DFT results

[r²SCAN ΔSCF on r²SCAN+rVV10 geometries] α-cristobalite SiO2(101) with 4.9 Q³ silanols/nm², surface Si atom (bonded to 4 O; 1.8 Å below the surface's top heavy atom; one of 4 alike) (remark: its lab check passed, but had no case like this): Si 2p3/2 ionization potential (IP, relative to vacuum, aligned to one experimental line) = 108.64 eV, XPS chemical shift of Si 2p3/2 from the substrate component = -0.01 eV, ΔBE_initial(Si 2p3/2) vs. substrate peak = -0.13 eV, final-state (screening) contribution to the Si 2p3/2 binding energy shift from the substrate line = 0.12 eV
[r²SCAN-D4//ωB97X-D3(BJ)] gas-phase dissociation tmeda → (CH3)2NCH2CH2N(CH2)CH3 + H, parent molecule: tetramethylethylenediamine (remark: not checked against measurements): BDE(0 K) = 3.68 eV
[LAK] LaIrAs (I4_1md), r2SCAN-relaxed structure: v_F (Fermi-surface average) = 4.23 ×10⁵ m/s
[B3LYP-D4/C-PCM] cleavage of the In–P bond by H2SO4 in water for the In(OH)2(H2O)-PH2 cluster model of InP, 3 additional explicit water molecules, 1 M preassociated etchant, incoming ligand binds to the metal first (remark: this method missed its lab check; the metal has fewer neighbors than in many solids, so may react far more easily than its film; the metal may hold too few waters; ωB97M-V's barriers on metals are below measured ones): free energy rise between the two structures that determine the ωB97M-V barrier (25 °C) = 86.2 kJ mol⁻¹